Compound  Space group  Functional  Result
WB₄  Immm  MACE-MPA-0 (machine-learned potential)  Hill shear modulus 193.1 GPa; E_Hill 465.3 GPa; Γ-point frequency of the computational cell's topmost phonon branch 819.1 cm-1; Poisson's ratio (Voigt–Reuss–Hill average) 0.205; polycrystalline longitudinal elastic wave velocity vl 7.721 km/s; shear sound speed (polycrystalline) 4.705 km/s
MgK₂GeS₄  C2  SevenNet-l3i5 (machine-learned potential)  Hill shear modulus 8.74 GPa; E_Hill 23.49 GPa; Poisson's ratio (Voigt–Reuss–Hill average) 0.343; polycrystalline longitudinal elastic wave velocity vl 3.980 km/s; shear sound speed (polycrystalline) 1.945 km/s; θD from the mean sound velocity 216.2 K
ZnAg₂Ca₃  P4/mmm  MACE-MPA-0 (machine-learned potential)  Hill shear modulus 18.98 GPa; E_Hill 47.37 GPa; C11 52.42 GPa; C12 20.37 GPa; C13 21.17 GPa; C33 51.97 GPa
Na₃SeH  Pm-3m  PBEsol+D3(BJ)  Hill shear modulus 26.77 GPa; E_Hill 63.59 GPa; C11 72.11 GPa; C12 14.87 GPa; C44 25.60 GPa; Poisson's ratio (Voigt–Reuss–Hill average) 0.188
NiZr₂GeSi  C2/m  PET-OMat-S (machine-learned potential)  Hill shear modulus 82.27 GPa; E_Hill 207.7 GPa; Poisson's ratio (Voigt–Reuss–Hill average) 0.262; polycrystalline longitudinal elastic wave velocity vl 6.097 km/s; shear sound speed (polycrystalline) 3.460 km/s; θD from the mean sound velocity 449.7 K
Ga₃In₅Te₂Se₆  Cm  PET-OMAD-S+D3(BJ) (machine-learned potential)  Hill shear modulus 17.59 GPa; E_Hill 44.93 GPa; Poisson's ratio (Voigt–Reuss–Hill average) 0.277
GaIn₆AsP₂Sb₄  Cm  PET-MAD-S 1.6+D3(BJ) (machine-learned potential)  Hill shear modulus 24.85 GPa; E_Hill 64.21 GPa; Γ-point frequency of the computational cell's topmost phonon branch 319.8 cm-1; excess enthalpy over a mechanical mixture of Cm In₆GaAs₃Sb₄ and Cm In₆GaP₃Sb₄ -2.872 meV atom⁻¹; Poisson's ratio (Voigt–Reuss–Hill average) 0.292; HV (empirical estimate) 3.753 GPa
InAlSc₂YN₅  C2/m  SevenNet-0 (machine-learned potential)  Hill shear modulus 91.98 GPa; E_Hill 236.8 GPa; Γ-point frequency of the computational cell's topmost phonon branch 634.6 cm-1; excess enthalpy over a mechanical mixture of C2/m YSc₂In₂N₅ and C2/m YSc₂Al₂N₅ 3.659 meV atom⁻¹; Poisson's ratio (Voigt–Reuss–Hill average) 0.287; polycrystalline longitudinal elastic wave velocity vl 7.519 km/s
Ga₃RhY₂  P6₃/mmc  PET-OMAD-S (machine-learned potential)  Hill shear modulus 54.85 GPa; E_Hill 137.8 GPa; C11 147.1 GPa; C12 52.30 GPa; C13 69.53 GPa; C33 181.6 GPa
SbScO₃  R3m  r²SCAN  Hill shear modulus 36.60 GPa; E_Hill 96.46 GPa; C11 186.6 GPa; C12 95.75 GPa; C13 44.47 GPa; C33 106.1 GPa
Y2ScTe2  P4/mbm  MACE-MPA-0 (machine-learned potential)  Hill shear modulus 33.69 GPa; E_Hill 86.36 GPa; C11 89.89 GPa; C12 56.43 GPa; C13 48.52 GPa; C33 107.5 GPa
CuAg2O  C2/m  MACE-MPA-0 (machine-learned potential)  Hill shear modulus 26.95 GPa; E_Hill 73.79 GPa; Γ-point frequency of the computational cell's topmost phonon branch 392.0 cm-1; excess enthalpy over a mechanical mixture of P-31m Ag₃O and P-31m Cu₃O 4.937 meV atom⁻¹; Poisson's ratio (Voigt–Reuss–Hill average) 0.369; polycrystalline longitudinal elastic wave velocity vl 3.868 km/s
Mg₃Se₂S  Pm  PET-OMAD-S+D3(BJ) (machine-learned potential)  Hill shear modulus 11.95 GPa; E_Hill 33.28 GPa; Γ-point frequency of the computational cell's topmost phonon branch 353.3 cm-1; excess enthalpy over a mechanical mixture of R3m MgSe and R3m MgS 4.746 meV atom⁻¹; Poisson's ratio (Voigt–Reuss–Hill average) 0.392; polycrystalline longitudinal elastic wave velocity vl 4.720 km/s
TlOsO₃  R-3  GGA-PBEsol  Hill shear modulus 18.96 GPa; E_Hill 48.68 GPa; C11 134.3 GPa; C12 78.06 GPa; C13 16.92 GPa; C33 18.17 GPa
Ni₇Pd₃Fe₂  Cmmm  PET-OMat-S (machine-learned potential)  Hill shear modulus 75.56 GPa; E_Hill 192.2 GPa; Γ-point frequency of the computational cell's topmost phonon branch 273.5 cm-1; excess enthalpy over a mechanical mixture of Cmmm Fe₅Ni₇ and Cmmm Pd₅Ni₇ -36.16 meV atom⁻¹; Poisson's ratio (Voigt–Reuss–Hill average) 0.272; polycrystalline longitudinal elastic wave velocity vl 5.018 km/s
CdMgS₂  P-4m2  rVV10  Hill shear modulus 17.51 GPa; E_Hill 47.59 GPa; excess enthalpy over a mechanical mixture of F-43m CdS and F-43m MgS 1.073 meV atom⁻¹; Poisson's ratio (Voigt–Reuss–Hill average) 0.359; polycrystalline longitudinal elastic wave velocity vl 4.832 km/s; shear sound speed (polycrystalline) 2.265 km/s
InZn₆Sr₂  P-3m1  SevenNet-l3i5 (machine-learned potential)  Hill shear modulus 10.23 GPa; E_Hill 28.28 GPa; C11 47.56 GPa; C12 33.83 GPa; C13 34.53 GPa; C33 62.37 GPa
GaMg₂PN₄  Pmn2₁  SevenNet-l3i5 (machine-learned potential)  Hill shear modulus 75.54 GPa; E_Hill 193.8 GPa; Poisson's ratio (Voigt–Reuss–Hill average) 0.283
MnTi₂F₉  P-3m1  PET-OMat-S (machine-learned potential)  Hill shear modulus 34.38 GPa; E_Hill 90.43 GPa; C11 129.3 GPa; C12 43.67 GPa; C13 69.94 GPa; C33 107.7 GPa
Sc₅SbTe₄  I4/m  PET-OMat-S (machine-learned potential)  Hill shear modulus 25.90 GPa; E_Hill 68.09 GPa; C11 120.0 GPa; C12 37.79 GPa; C13 22.19 GPa; C33 146.7 GPa
AlIn₂Zr  I4/mmm  PET-OMat-S (machine-learned potential)  Hill shear modulus 58.44 GPa; E_Hill 142.2 GPa; C11 149.7 GPa; C12 71.20 GPa; C13 37.06 GPa; C33 163.1 GPa
Sr₂Ba₂P₂O  I4/mmm  SevenNet-0 (machine-learned potential)  Hill shear modulus 21.74 GPa; E_Hill 56.14 GPa; C11 86.34 GPa; C12 28.27 GPa; C13 23.92 GPa; C33 79.46 GPa
Rb2ZnAsH  P21/m  PET-OMat-S (machine-learned potential)  Hill shear modulus 9.84 GPa; E_Hill 24.80 GPa; Poisson's ratio (Voigt–Reuss–Hill average) 0.261; polycrystalline longitudinal elastic wave velocity vl 2.947 km/s; shear sound speed (polycrystalline) 1.677 km/s; θD from the mean sound velocity 179.3 K
BiAu₂Mg  P4/mmm  PET-OMat-S (machine-learned potential)  Hill shear modulus 15.40 GPa; E_Hill 43.42 GPa; C11 83.78 GPa; C12 77.66 GPa; C13 72.31 GPa; C33 113.0 GPa
Ag₆RbCsTe₄  C2/m  r²SCAN  Hill shear modulus 6.83 GPa; E_Hill 17.24 GPa; Poisson's ratio (Voigt–Reuss–Hill average) 0.262; polycrystalline longitudinal elastic wave velocity vl 2.054 km/s; shear sound speed (polycrystalline) 1.167 km/s; θD from the mean sound velocity 114.9 K
Ba4SrCa3Bi4  I-42m  PET-OMat-S (machine-learned potential)  Hill shear modulus 12.46 GPa; E_Hill 31.47 GPa; Γ-point frequency of the computational cell's topmost phonon branch 171.7 cm-1; excess enthalpy over a mechanical mixture of P4/nmm BaCaBi and P4/nmm BaSrBi 3.052 meV atom⁻¹; Poisson's ratio (Voigt–Reuss–Hill average) 0.262; polycrystalline longitudinal elastic wave velocity vl 2.686 km/s
PtCuAuLa  Cmc2₁  PET-MAD-S 1.6 (machine-learned potential)  Hill shear modulus 24.75 GPa; E_Hill 68.22 GPa; Γ-point frequency of the computational cell's topmost phonon branch 186.7 cm-1; excess enthalpy over a mechanical mixture of Cmcm LaAuCu₂ and Cmcm LaAuPt₂ -75.77 meV atom⁻¹; Poisson's ratio (Voigt–Reuss–Hill average) 0.378; polycrystalline longitudinal elastic wave velocity vl 3.208 km/s
Zn₄HgSe₂S₂Te  Pm  Stillinger-Weber (force field)  Hill shear modulus 27.47 GPa; E_Hill 74.19 GPa; Γ-point frequency of the computational cell's topmost phonon branch 429.0 cm-1; excess enthalpy over a mechanical mixture of R3m HgZn₄Se₄Te and R3m HgZn₄S₄Te 5.938 meV atom⁻¹; Poisson's ratio (Voigt–Reuss–Hill average) 0.351; polycrystalline longitudinal elastic wave velocity vl 4.574 km/s
U₂Cs₂O₆BrCl  Pm  MACE-MPA-0 (machine-learned potential)  Hill shear modulus 9.49 GPa; E_Hill 24.76 GPa; Γ-point frequency of the computational cell's topmost phonon branch 814.8 cm-1; excess enthalpy over a mechanical mixture of P21/m CsUO₃Cl and P21/m CsUO₃Br 3.034 meV atom⁻¹; Poisson's ratio (Voigt–Reuss–Hill average) 0.305; polycrystalline longitudinal elastic wave velocity vl 2.524 km/s
In₂LaCsI₆  R3  GGA-PBEsol  Hill shear modulus 1.73 GPa; E_Hill 4.92 GPa; C11 13.31 GPa; C12 11.68 GPa
RhMo₅Nb₆  Immm  PET-OMat-S (machine-learned potential)  Hill shear modulus 74.33 GPa; E_Hill 199.7 GPa; Poisson's ratio (Voigt–Reuss–Hill average) 0.344; polycrystalline longitudinal elastic wave velocity vl 5.768 km/s; shear sound speed (polycrystalline) 2.815 km/s; θD from the mean sound velocity 367.5 K
Co2PdNi  P-6m2  SevenNet-0 (machine-learned potential)  Hill shear modulus 63.11 GPa; E_Hill 173.9 GPa; C11 349.1 GPa; C12 229.6 GPa; C13 137.9 GPa; C33 419.0 GPa